Relaxed structures from a DFT study of interstitial Cl near the interface of amorphous Al2O3 on amorphous InGaZnO4

They can include metastable forms and reference structures, such as a clean host or a free molecule. Learned potentials proposed many of the starting structures, and made any amorphous part.

A periodic cell (Al52ClGa20In20O158Zn20, net moment 1 μB), relaxed in r2SCAN:
271
Lattice="11 0 0 0 11 0 0 0 25.6374" pbc="T T T"
O 7.593 9.49 0.23
Ga 8.319 3.778 0.321
O 0.303 9.932 0.251
In 2.588 3.964 0.497
Zn 6.975 0.265 0.699
Zn 3.574 0.557 0.701
O 5.726 7.192 0.673
Ga 5.709 5.306 1.09
O 8.977 5.36 1.102
In 3.594 7.521 1.098
O 1.408 7.734 1.148
In 9.433 9.108 1.058
O 5.868 3.243 1.183
In 10.962 6.162 1.174
O 3.855 5.395 1.322
O 3.101 2.221 1.65
O 9.118 2.689 1.6
O 3.368 9.825 1.608
O 0.43 0.99 1.747
Zn 0.022 2.914 1.654
Zn 1.491 9.658 1.853
O 0.953 4.506 2.18
O 5.843 0.312 2.357
O 8.812 10.633 2.443
O 9.669 7.57 2.546
Ga 5.826 2.141 2.589
O 6.41 5.557 2.878
Zn 8.467 5.849 2.967
Ga 10.384 0.32 3.089
O 4.299 7.699 3.104
Ga 2.858 2.046 3.447
Zn 8.88 2.902 3.5
O 0.424 9.755 3.502
In 4.287 9.89 3.507
O 1.071 6.745 3.739
O 7.193 2.118 3.829
O 4.611 2.709 3.896
Zn 5.006 4.713 3.995
Ga 1.361 4.897 3.973
Ga 10.753 8.014 3.987
In 7.384 10.935 4.116
O 2.924 0.382 4.171
O 9.396 4.573 4.245
O 1.627 3.029 4.337
Zn 2.892 7.143 4.315
In 6.05 7.325 4.294
O 6.058 9.379 4.418
O 10.123 1.496 4.475
O 3.224 5.205 4.585
O 7.955 6.912 4.985
Zn 1.623 10.202 5.052
O 2.997 8.861 5.156
O 8.794 10.083 5.436
Ga 5.711 2.442 5.511
Zn 0.141 2.99 5.646
O 6.194 4.242 5.558
O 10.69 8.192 5.791
O 6.481 0.853 5.879
O 0.88 4.938 5.903
In 8.315 5.005 5.947
O 5.059 6.814 6.121
In 2.808 4.125 6.427
In 9.771 0.578 6.456
O 4.122 2.405 6.588
In 8.674 8.281 6.599
Zn 0.323 6.573 6.72
O 0.819 10.776 6.731
O 9.743 2.671 7.008
In 3.941 8.319 6.965
Zn 2.713 0.951 7.079
O 1.508 2.566 7.154
O 9.445 6.322 7.309
O 4.122 10.436 7.316
Zn 5.725 5.422 7.373
O 1.772 7.693 7.598
O 6.937 8.838 7.671
In 6.326 10.874 7.674
O 7.494 4.489 7.809
Ga 0.762 9.273 7.851
O 8.409 0.474 8.064
O 4.039 4.567 8.113
In 8.11 2.599 8.497
Ga 4.386 2.692 8.531
O 6.077 1.928 8.565
O 10.088 8.989 8.611
In 0.269 3.005 8.782
Zn 8.732 5.55 8.973
O 3.234 1.213 9.086
O 4.241 8.36 9.075
Ga 3.803 10.243 9.211
O 5.975 6.155 9.281
O 1.914 9.759 9.304
O 10.857 1.134 9.612
O 9.527 3.849 9.645
Zn 2.206 7.636 9.577
In 6.42 8.198 9.626
O 5.536 10.569 9.879
O 1.706 3.845 10.023
In 9.244 10.87 9.952
Zn 1.549 0.468 10.127
Ga 4.6 5.264 10.128
O 8.417 7.006 10.216
Ga 10.043 7.951 10.276
O 4.573 3.376 10.357
O 0.486 6.85 10.355
Zn 6.086 1.436 10.543
O 8.035 1.63 10.514
O 7.634 9.674 10.577
O 3.148 6.364 10.685
Ga 2.938 2.956 11.17
O 10.227 9.5 11.303
In 1.208 5.26 11.565
Zn 7.309 5.992 11.623
O 2.225 1.35 11.678
In 9.204 2.846 11.66
O 3.345 9.332 11.72
O 5.359 5.811 11.887
Ga 4.193 7.433 11.871
O 5.779 8.422 12.011
Zn 5.063 10.322 12.071
O 5.204 1.23 12.231
O 0.034 3.397 12.341
O 8.16 4.486 12.393
O 2.821 4.174 12.538
O 10.178 0.841 12.8
Ga 0.931 1.493 12.941
Ga 10.615 9.9 13.088
Cl 8.404 7.579 13.184
Ga 2.427 9.08 13.291
Zn 4.371 4.847 13.396
O 0.7 8.323 13.421
O 0.461 5.585 13.537
O 3.377 7.34 13.49
Ga 5.94 1.972 13.696
O 7.807 2.136 13.756
Ga 6.462 8.463 13.767
O 1.368 10.726 13.801
O 5.889 3.794 13.986
Al 0.074 3.972 14.134
Al 7.749 4.025 14.053
O 6.226 10.223 14.08
O 1 2.48 14.416
Al 0.634 6.969 14.551
O 9.548 9.981 14.593
In 9.277 1.089 14.876
O 9.433 3.75 14.864
O 7.464 5.51 15.095
O 3.11 9.256 15.078
O 4.141 5.664 15.343
Al 3.649 7.487 15.323
O 5.719 7.593 15.272
O 5.33 1.451 15.406
O 1.976 6.732 15.636
O 10.237 7.186 15.592
Al 1.883 10.427 15.581
Al 6.172 10.918 15.692
O 3.078 3.381 15.869
Al 5.826 5.675 15.865
Al 9.854 8.926 15.968
Al 1.431 2.503 16.138
O 0.668 4.269 16.053
Al 2.466 5.041 16.078
Al 8.669 6.459 16.051
O 7.811 0.294 16.264
O 2.231 0.947 16.308
Al 4.604 2.745 16.446
O 8.224 8.22 16.356
O 0.473 9.626 16.376
O 10.54 1.867 16.529
Al 9.821 3.566 16.7
O 5.742 4.089 16.817
O 5.538 9.727 16.818
Al 6.558 8.22 16.953
O 8.947 5.136 17.221
O 8.082 2.795 17.26
O 3.921 7.652 17.284
O 6.656 6.388 17.394
Al 7.292 4.315 17.641
Al 7.892 1.14 17.814
O 2.74 10.146 17.757
O 2.506 5.215 17.85
Al 4.194 9.286 17.867
O 4.289 1.901 17.951
O 1.556 2.574 18.069
Al 0.988 9.572 18.099
Al 2.634 1.01 18.166
Al 2.734 6.865 18.364
O 10.338 3.515 18.52
O 1.376 7.931 18.575
O 10.218 9.098 18.633
O 6.48 0.523 18.676
Al 10.888 1.783 18.655
Al 1.17 4.299 18.676
O 6.779 8.502 18.73
O 0.875 0.209 18.839
O 9.321 0.817 18.792
O 0.137 5.741 18.946
Al 9.472 5.043 19.245
Al 7.221 6.785 19.168
Al 10.705 7.441 19.31
O 7.484 4.728 19.352
O 8.956 6.825 19.357
Al 5.109 1.498 19.502
O 4.571 9.324 19.653
Al 9.489 10.306 19.695
Al 6.393 9.961 19.817
O 3.33 0.875 19.926
O 3.478 6.73 19.963
O 1.914 4.231 20.361
O 5.965 6.383 20.362
O 0.465 1.925 20.459
O 5.995 2.791 20.472
O 7.999 10.183 20.543
Al 0.993 0.208 20.735
Al 6.169 4.616 20.801
Al 4.863 7.755 20.766
O 5.569 0.339 20.906
O 2.066 9.749 20.866
O 9.782 4.7 20.973
O 0.11 7.479 21.041
Al 3.762 10.448 20.977
Al 2.97 5.471 21.082
O 10.453 10.401 21.121
Al 1.323 2.994 21.498
O 6.223 8.764 21.483
O 4.401 4.575 21.653
Al 6.61 1.647 21.838
Al 0.072 5.78 21.837
Al 1.67 8.176 21.797
O 3.631 8.257 22.022
O 1.846 6.285 22.172
Al 7.604 9.613 22.167
O 8.276 2.339 22.269
O 7.2 4.857 22.316
Al 8.876 4.188 22.411
O 2.721 2.46 22.518
O 1.026 0.487 22.552
O 0.473 3.988 22.652
O 3.88 10.925 22.787
Al 4.168 3.374 22.934
Al 10.628 10.259 22.899
O 6.998 0.101 23.03
O 9.08 9.086 23.017
O 5.629 2.397 23.145
O 9.806 5.94 23.12
Al 2.494 0.863 23.33
O 0.787 8.873 23.297
O 5.041 6.446 23.611
Al 6.596 5.768 23.72
Al 4.164 7.918 23.652
Al 9.299 7.469 23.782
Al 5.363 10.833 23.769
Al 8.723 1.731 23.893
O 10.021 0.546 24.209
O 9.333 3.548 24.214
O 7.597 7.174 24.204
Al 0.118 3.958 24.342
O 5.378 9.127 24.271
O 4.084 3.491 24.699
O 2.849 8.056 24.784
O 2.171 0.551 24.99
Al 5.734 2.652 25.037
Al 1.068 8.41 25.032
O 6.717 4.617 25.105
O 5.215 0.821 25.25
O 7.521 1.961 25.198
O 1.011 5.177 25.22
O 10.287 7.681 25.245
Al 6.579 8.228 25.22
O 0.614 2.601 25.353
Al 0.467 0.767 25.521

A periodic cell (Al52ClGa20In20O158Zn20, charge +1), relaxed in HSE06:
271
Lattice="11 0 0 0 11 0 0 0 25.6374" pbc="T T T"
O 7.567 9.47 0.21
O 0.253 9.912 0.221
Ga 8.308 3.764 0.285
In 2.584 3.958 0.48
O 5.686 7.204 0.641
Zn 6.922 0.235 0.665
Zn 3.529 0.561 0.663
Ga 5.678 5.316 1.048
In 9.398 9.086 1.021
O 8.977 5.342 1.06
In 10.949 6.141 1.129
In 3.565 7.525 1.065
O 1.383 7.722 1.119
O 5.823 3.237 1.161
O 3.829 5.402 1.29
O 3.043 2.217 1.644
O 9.091 2.698 1.593
Zn 0.002 2.899 1.603
O 3.323 9.848 1.611
O 0.387 0.964 1.708
Zn 1.445 9.663 1.812
O 0.916 4.496 2.179
O 5.818 0.314 2.345
O 8.778 10.597 2.437
O 9.642 7.557 2.5
Ga 5.796 2.139 2.562
O 6.362 5.582 2.841
Zn 8.428 5.835 2.897
Ga 10.342 0.312 3.049
O 4.245 7.723 3.072
Ga 2.823 2.037 3.442
Zn 8.847 2.897 3.486
O 0.39 9.754 3.48
In 4.225 9.905 3.497
O 1.038 6.736 3.727
O 7.151 2.119 3.815
O 4.58 2.699 3.871
Zn 4.966 4.702 3.942
Ga 10.725 8.007 3.926
Ga 1.343 4.897 3.961
In 7.326 10.936 4.071
O 2.883 0.389 4.204
O 9.312 4.586 4.233
In 5.973 7.345 4.244
Zn 2.849 7.146 4.276
O 10.114 1.492 4.445
O 1.628 3.042 4.362
O 5.993 9.396 4.402
O 3.202 5.214 4.581
O 7.862 6.933 4.941
O 2.934 8.854 5.147
Zn 1.556 10.189 5.053
O 8.711 10.112 5.425
Ga 5.692 2.454 5.473
O 6.144 4.262 5.522
Zn 0.14 3.007 5.665
O 10.597 8.184 5.722
O 6.475 0.877 5.869
O 0.865 4.957 5.91
In 8.229 5.051 5.894
O 5.044 6.883 6.116
In 9.748 0.584 6.389
In 2.793 4.116 6.402
In 8.589 8.272 6.463
O 4.134 2.417 6.593
Zn 0.262 6.61 6.681
O 0.761 10.762 6.753
In 3.849 8.326 6.941
O 9.764 2.638 7.024
Zn 2.762 0.973 7.07
O 1.523 2.573 7.185
Zn 5.655 5.445 7.34
O 9.363 6.383 7.283
O 4.133 10.426 7.3
O 1.688 7.749 7.63
In 6.329 10.87 7.625
O 7.454 4.494 7.748
O 7.074 8.889 7.781
O 8.399 0.509 8.018
Ga 0.782 9.358 7.974
O 4.004 4.569 8.084
In 8.088 2.637 8.45
Ga 4.4 2.72 8.543
O 6.077 1.919 8.597
In 0.261 3.039 8.78
Zn 8.629 5.593 8.923
O 10.161 9.122 8.85
O 4.21 8.352 9.028
O 3.314 1.188 9.097
O 5.944 6.165 9.249
Ga 3.878 10.242 9.2
O 1.975 9.801 9.378
O 9.497 3.9 9.593
Zn 2.2 7.624 9.584
In 6.35 8.203 9.618
O 10.927 1.18 9.669
O 5.691 10.424 9.805
In 9.289 10.982 9.812
Zn 1.652 0.554 10.138
O 1.65 3.877 10.066
Ga 4.594 5.293 10.143
O 8.334 7.053 10.211
Ga 9.993 7.891 10.303
O 4.52 3.424 10.353
O 0.472 6.864 10.415
Zn 6.149 1.333 10.518
O 8.083 1.673 10.472
O 3.17 6.413 10.707
Ga 2.906 3.026 11.205
O 8.692 9.776 11.341
In 9.206 2.938 11.605
In 1.172 5.279 11.627
O 10.023 9.244 11.641
O 2.261 1.4 11.732
Zn 7.313 6.024 11.682
O 3.439 9.333 11.81
O 5.373 5.834 11.885
Ga 4.251 7.462 11.881
O 5.911 8.425 11.932
O 5.299 1.216 12.209
Zn 5.086 10.323 12.253
O 10.995 3.414 12.37
O 8.162 4.504 12.416
O 2.813 4.247 12.556
O 10.28 0.721 12.944
Ga 1.006 1.409 13.04
Cl 8.438 7.483 13.317
Zn 4.382 4.883 13.419
Ga 2.5 9.046 13.37
Ga 10.682 9.874 13.388
O 3.482 7.332 13.517
O 0.765 8.31 13.487
O 0.43 5.603 13.591
Ga 5.975 1.995 13.69
O 7.839 2.134 13.763
Ga 6.513 8.413 13.777
O 1.489 10.693 13.895
O 5.91 3.805 13.975
Al 7.779 4.012 14.077
O 6.192 10.165 14.072
Al 0.076 3.967 14.157
O 1.053 2.512 14.42
Al 0.637 6.966 14.641
O 9.591 9.955 14.847
In 9.271 1.075 14.924
O 9.449 3.737 14.895
O 7.491 5.468 15.144
O 3.225 9.229 15.118
O 5.755 7.557 15.28
O 5.308 1.428 15.361
O 4.172 5.64 15.374
Al 3.712 7.457 15.358
O 2.027 6.718 15.647
O 10.281 7.184 15.726
Al 2.022 10.391 15.686
Al 6.148 10.898 15.681
O 3.096 3.378 15.887
Al 5.852 5.627 15.889
O 0.686 4.263 16.08
Al 2.489 5.028 16.104
Al 8.692 6.445 16.086
Al 1.448 2.505 16.151
O 7.758 0.329 16.254
O 2.273 0.964 16.325
Al 9.909 8.905 16.265
Al 4.614 2.717 16.442
O 8.229 8.172 16.425
O 0.612 9.558 16.392
O 10.563 1.861 16.532
Al 9.833 3.552 16.723
O 5.767 4.038 16.814
O 5.565 9.698 16.816
Al 6.559 8.173 16.968
O 8.104 2.784 17.29
O 8.956 5.116 17.253
O 3.945 7.632 17.312
O 6.638 6.341 17.42
Al 7.3 4.3 17.654
O 2.796 10.145 17.724
Al 7.877 1.131 17.819
O 4.316 1.884 17.95
O 2.513 5.207 17.87
Al 4.239 9.264 17.882
O 1.569 2.56 18.078
Al 1.072 9.555 18.103
Al 2.664 1.022 18.17
Al 2.75 6.851 18.384
O 10.182 9.065 18.448
O 10.354 3.495 18.53
Al 10.898 1.759 18.632
O 1.392 7.925 18.618
O 6.482 0.499 18.689
O 9.333 0.772 18.744
Al 1.165 4.285 18.67
O 6.74 8.461 18.745
O 0.891 0.176 18.821
O 0.132 5.727 18.922
Al 9.468 5.032 19.232
Al 7.213 6.749 19.182
O 8.954 6.822 19.346
Al 10.703 7.41 19.281
O 7.478 4.72 19.364
Al 5.119 1.477 19.506
Al 9.489 10.256 19.625
O 4.566 9.315 19.661
Al 6.388 9.936 19.825
O 3.347 0.857 19.914
O 3.49 6.708 19.976
O 0.461 1.89 20.437
O 1.897 4.221 20.359
O 5.967 6.366 20.391
O 5.985 2.78 20.469
O 8.015 10.137 20.507
Al 0.984 0.179 20.71
Al 6.158 4.599 20.81
Al 4.867 7.74 20.774
O 2.067 9.735 20.842
O 5.578 0.327 20.913
O 9.771 4.694 20.957
O 0.098 7.47 21.009
O 10.464 10.321 21.047
Al 3.758 10.43 20.97
Al 2.959 5.452 21.085
Al 1.298 2.976 21.477
O 6.217 8.769 21.476
O 4.383 4.55 21.66
Al 6.604 1.647 21.826
Al 0.057 5.77 21.814
Al 1.659 8.16 21.771
O 3.619 8.255 22.008
Al 7.605 9.611 22.145
O 8.261 2.336 22.248
O 1.825 6.279 22.151
O 7.187 4.837 22.32
Al 8.869 4.184 22.399
O 0.99 0.451 22.519
O 2.685 2.433 22.506
O 0.45 3.97 22.63
O 3.859 10.919 22.768
Al 4.141 3.333 22.919
Al 10.608 10.223 22.851
O 7.012 0.101 23.018
O 9.072 9.069 22.986
O 5.601 2.357 23.135
O 9.793 5.927 23.096
Al 2.455 0.832 23.3
O 0.77 8.85 23.268
O 5.038 6.471 23.596
Al 4.148 7.934 23.637
Al 6.578 5.765 23.706
Al 5.355 10.851 23.73
Al 9.286 7.453 23.755
Al 8.689 1.708 23.864
O 9.99 0.525 24.164
O 9.313 3.535 24.194
O 7.585 7.168 24.184
O 5.364 9.144 24.242
Al 0.1 3.928 24.317
O 4.062 3.47 24.68
O 2.832 8.064 24.769
O 2.128 0.522 24.957
Al 5.712 2.638 25.023
Al 1.041 8.401 25.004
O 6.693 4.624 25.1
O 5.193 0.809 25.233
O 7.499 1.962 25.178
O 1.002 5.126 25.212
O 10.272 7.662 25.216
Al 6.551 8.221 25.179
O 0.575 2.568 25.32
Al 0.422 0.743 25.477

A periodic cell (Al52ClGa20In20O158Zn20, charge +1), relaxed in HSE06:
271
Lattice="11 0 0 0 11 0 0 0 25.6374" pbc="T T T"
O 7.572 9.47 0.22
O 0.262 9.916 0.233
Ga 8.309 3.762 0.297
In 2.589 3.956 0.49
O 5.697 7.202 0.646
Zn 6.922 0.238 0.65
Zn 3.542 0.55 0.661
In 9.405 9.081 1.033
Ga 5.689 5.316 1.066
O 8.989 5.333 1.075
In 10.959 6.138 1.139
In 3.579 7.52 1.06
O 1.393 7.717 1.123
O 5.842 3.23 1.174
O 3.838 5.399 1.3
O 3.077 2.21 1.641
O 9.094 2.684 1.596
Zn 0.002 2.897 1.611
O 3.346 9.823 1.595
O 0.407 0.967 1.722
Zn 1.467 9.654 1.81
O 0.937 4.482 2.182
O 5.835 0.294 2.342
O 9.664 7.548 2.51
O 8.808 10.58 2.461
Ga 5.814 2.119 2.568
O 6.379 5.568 2.858
Zn 8.446 5.822 2.918
Ga 10.373 0.298 3.064
O 4.29 7.7 3.075
Ga 2.853 2.014 3.432
Zn 8.86 2.865 3.493
O 0.421 9.737 3.48
In 4.275 9.88 3.471
O 1.055 6.707 3.734
O 7.165 2.082 3.826
O 4.604 2.674 3.892
Ga 10.753 7.994 3.933
Zn 4.992 4.681 3.961
Ga 1.367 4.863 3.967
In 7.366 10.911 4.093
O 2.936 0.36 4.175
O 9.328 4.552 4.232
Zn 2.871 7.121 4.246
In 6.006 7.326 4.287
O 1.655 3.005 4.356
O 6.023 9.381 4.417
O 10.129 1.465 4.466
O 3.226 5.189 4.599
O 7.903 6.907 4.957
Zn 1.616 10.175 5.022
O 2.973 8.82 5.133
O 8.744 10.075 5.449
Ga 5.716 2.42 5.49
O 6.167 4.225 5.537
Zn 0.164 2.949 5.66
O 10.647 8.163 5.733
O 6.542 0.873 5.914
O 0.887 4.899 5.899
In 8.25 5.011 5.898
O 5.096 6.819 6.164
In 9.774 0.537 6.426
In 2.816 4.075 6.415
In 8.654 8.235 6.513
O 4.172 2.389 6.643
Zn 0.303 6.557 6.652
O 0.824 10.75 6.714
In 3.865 8.267 6.929
O 9.774 2.591 7.031
Zn 2.773 0.925 7.095
O 1.549 2.539 7.187
O 9.424 6.298 7.254
O 4.16 10.364 7.301
Zn 5.694 5.355 7.374
O 1.726 7.69 7.588
In 6.359 10.802 7.627
O 7.042 8.809 7.718
O 7.472 4.449 7.766
Ga 0.795 9.299 7.871
O 8.432 0.427 8.078
O 4.013 4.555 8.122
In 8.1 2.553 8.467
Ga 4.415 2.657 8.594
O 6.103 1.874 8.672
O 10.131 9.057 8.654
In 0.255 2.986 8.774
Zn 8.731 5.513 8.904
O 4.235 8.262 9.02
O 3.343 1.096 9.106
Ga 3.898 10.155 9.197
O 1.97 9.715 9.329
O 5.944 6.01 9.449
O 10.991 1.09 9.555
O 9.457 3.781 9.611
Zn 2.099 7.62 9.574
In 6.332 8.117 9.56
O 5.731 10.323 9.778
In 9.403 10.867 9.861
O 1.624 3.872 10.039
O 8.265 7.096 9.991
Zn 1.681 0.467 10.127
Ga 4.383 5.246 10.119
Ga 9.916 7.914 10.219
O 4.428 3.383 10.373
O 0.363 6.847 10.354
Zn 6.195 1.17 10.539
O 8.142 1.433 10.548
O 3.042 6.424 10.709
Ga 2.821 2.991 11.224
Zn 6.996 5.708 11.3
O 9.761 9.422 11.307
In 1.104 5.282 11.589
O 2.201 1.36 11.716
In 9.169 2.779 11.683
O 3.41 9.342 11.798
O 5.16 5.774 11.928
Ga 4.181 7.442 11.926
O 5.887 8.36 12.005
O 5.299 1.188 12.206
O 10.885 3.555 12.33
O 8.014 4.412 12.262
Zn 5.002 10.307 12.359
O 2.718 4.199 12.57
O 10.277 0.693 12.809
Cl 8.759 6.832 12.818
Ga 1.039 1.255 13.105
Ga 10.258 9.765 13.097
O 0.601 8.426 13.407
Ga 2.399 9.121 13.361
Zn 4.285 4.807 13.451
O 3.288 7.372 13.505
O 8.393 8.306 13.466
O 0.504 5.63 13.585
Ga 5.977 1.988 13.678
O 7.856 2.145 13.7
Ga 6.547 8.463 13.783
O 5.891 3.798 13.97
Al 7.733 4.071 14.008
O 1.636 10.748 13.967
Al 0.047 4.002 14.108
O 6.162 10.219 14.085
O 0.923 2.48 14.388
Al 0.617 7.04 14.563
O 9.399 3.792 14.847
O 9.589 10.097 14.773
In 9.286 1.156 14.928
O 7.461 5.573 15.047
O 3.196 9.229 15.138
O 4.131 5.69 15.339
Al 3.636 7.488 15.339
O 5.752 7.602 15.256
O 5.295 1.475 15.361
O 10.202 7.235 15.578
O 1.95 6.77 15.659
Al 2.021 10.41 15.732
Al 6.13 10.947 15.698
O 3.054 3.42 15.834
Al 5.827 5.704 15.844
O 0.643 4.282 16.034
Al 1.404 2.534 16.121
Al 2.42 5.07 16.078
Al 8.644 6.5 16.073
Al 9.88 8.958 16.089
O 7.749 0.379 16.244
O 2.24 1.009 16.34
Al 4.582 2.778 16.421
O 8.225 8.252 16.414
O 0.546 9.592 16.402
O 10.528 1.912 16.532
Al 9.813 3.61 16.699
O 5.746 4.11 16.773
O 5.539 9.739 16.821
Al 6.55 8.231 16.962
O 8.933 5.162 17.209
O 8.078 2.83 17.271
O 3.932 7.645 17.301
O 6.663 6.393 17.377
Al 7.276 4.346 17.632
O 2.748 10.167 17.697
Al 7.867 1.175 17.813
O 2.477 5.233 17.846
O 4.293 1.952 17.939
Al 4.195 9.286 17.863
O 1.537 2.61 18.069
Al 1.003 9.581 18.121
Al 2.632 1.07 18.166
Al 2.729 6.873 18.373
O 10.325 3.542 18.518
Al 10.877 1.806 18.641
O 1.387 7.953 18.622
O 10.201 9.105 18.575
O 6.465 0.541 18.673
Al 1.147 4.32 18.683
O 6.728 8.493 18.74
O 0.878 0.224 18.828
O 9.315 0.821 18.756
O 0.117 5.764 18.935
Al 9.454 5.065 19.241
Al 7.205 6.786 19.173
O 7.463 4.757 19.343
Al 10.691 7.453 19.31
O 8.94 6.846 19.35
Al 5.105 1.519 19.489
O 4.542 9.345 19.645
Al 9.474 10.312 19.659
Al 6.368 9.972 19.815
O 3.337 0.893 19.894
O 3.48 6.724 19.962
O 0.451 1.934 20.442
O 1.893 4.25 20.362
O 5.957 6.394 20.378
O 5.982 2.811 20.465
O 7.988 10.18 20.511
Al 0.965 0.218 20.722
Al 6.151 4.629 20.808
Al 4.85 7.769 20.756
O 5.558 0.36 20.898
O 2.052 9.773 20.853
O 9.764 4.715 20.962
O 0.088 7.493 21.037
Al 3.746 10.471 20.956
Al 2.956 5.481 21.087
O 10.436 10.392 21.087
Al 1.302 3.004 21.486
O 6.197 8.797 21.465
O 4.38 4.577 21.662
Al 6.597 1.668 21.822
Al 0.054 5.789 21.825
Al 1.653 8.187 21.781
O 3.607 8.262 22.005
Al 7.592 9.627 22.14
O 1.822 6.299 22.158
O 8.258 2.353 22.253
O 7.183 4.858 22.318
Al 8.866 4.204 22.405
O 0.988 0.493 22.532
O 2.691 2.459 22.51
O 0.448 3.992 22.637
O 3.856 10.938 22.762
Al 4.145 3.362 22.924
Al 10.602 10.254 22.872
O 6.996 0.115 23.01
O 9.059 9.084 22.99
O 5.604 2.385 23.135
O 9.786 5.939 23.104
Al 2.459 0.857 23.306
O 0.768 8.88 23.279
O 5.035 6.476 23.607
Al 4.145 7.938 23.632
Al 6.577 5.772 23.716
Al 5.349 10.854 23.725
Al 9.281 7.469 23.758
Al 8.694 1.725 23.866
O 9.989 0.536 24.182
O 9.316 3.544 24.201
O 7.584 7.174 24.19
O 5.362 9.149 24.243
Al 0.103 3.934 24.325
O 4.067 3.481 24.688
O 2.83 8.065 24.766
O 2.136 0.528 24.962
Al 5.716 2.648 25.026
Al 1.043 8.407 25.008
O 6.695 4.626 25.109
O 5.197 0.815 25.226
O 7.501 1.966 25.178
O 1.007 5.13 25.22
O 10.274 7.668 25.22
Al 6.551 8.227 25.184
O 0.581 2.572 25.328
Al 0.431 0.747 25.489
